Computed values

Calculations on MnVI5 (P-1) with r2SCAN+U+rVV10 yield a net magnetic moment of 1.00 μB/atom. Calculations on Fe2CrF7 (C2/m) with r2SCAN+U (remark: the magnetic order is undecided) yield a net magnetic moment of 0.50 μB/atom. With DFT (r2SCAN), we obtain for Cs5Nb2Sn10 (Amm2) a net magnetic moment of 0.00 μB/atom. Calculations on YNiSi2 (Cmcm) with DFT (PBEsol) yield a net magnetic moment of 0.00 μB/atom. With r2SCAN+U, we obtain for Li3MgCo4O8 (R-3m) (remark: the magnetic order is undecided) a net magnetic moment of 0.19 μB/atom. Calculations on Rh2ZrIn (Fm-3m) with DFT (r2SCAN) (remark: the magnetic order is undecided) yield a net magnetic moment of 0.12 μB/atom. With DFT (r2SCAN), we obtain for LaPdAuSn2 (P4/nmm) a net magnetic moment of 0.00 μB/atom. With DFT (r2SCAN), we obtain for θ-Ni2Si (P63/mmc) a net magnetic moment of 0.00 μB/atom. Calculations on LaPtBN (P4/nmm) with DFT (PBE) yield a net magnetic moment of 0.00 μB/atom. Calculations on Ba3Ti3O6(BO3)2 (P-62m) with DFT (PBE) yield a net magnetic moment of 0.00 μB/atom. Calculations on NaSr3TaAs4 (C2) with DFT (PBE) yield a net magnetic moment of 0.00 μB/atom. With DFT (r2SCAN), we obtain for RbPF6 (R-3) a net magnetic moment of 0.00 μB/atom. With r2SCAN+rVV10, we obtain for K2PdI5 (P4/mcc) a net magnetic moment of 0.00 μB/atom. Calculations on Li17Sn2Ge (R-3m) with DFT (r2SCAN) yield a net magnetic moment of 0.00 μB/atom. With r2SCAN+U+rVV10, we obtain for TlMoCl3 (P21/m) a net magnetic moment of 0.00 μB/atom. With DFT (PBE), we obtain for Nb2FePdSn2 (I-42d) a net magnetic moment of 0.00 μB/atom. Calculations on CsMoF6 (P-1) with r2SCAN+U (remark: the magnetic order is undecided) yield a net magnetic moment of 0.12 μB/atom. With DFT (PBE), we obtain for MnNiRh3Ga3 (R-3m) a net magnetic moment of 0.00 μB/atom. Calculations on Sr2GdInS4 (I4/mmm) with DFT (PBE) yield a net magnetic moment of 0.00 μB/atom. With r2SCAN+rVV10, we obtain for Na5Fe4O8 (P1) a net magnetic moment of 0.06 μB/atom. With r2SCAN+U, we obtain for Fe2VO4 (R3m) a net magnetic moment of 0.71 μB/atom. Experimentally, Fe2VO4 (spinel, Fd-3m) has a saturation moment per atom of 0.103 μB. With DFT (r2SCAN), we obtain for Ba3VO5 (I4/mcm) (remark: the magnetic order is undecided) a net magnetic moment of 0.00 μB/atom. With r2SCAN+rVV10, we obtain for Ag2AuGaF6 (P21/c) a net magnetic moment of 0.00 μB/atom. With r2SCAN+rVV10, we obtain for Ba2AgBi (Fm-3m) a net magnetic moment of 0.00 μB/atom.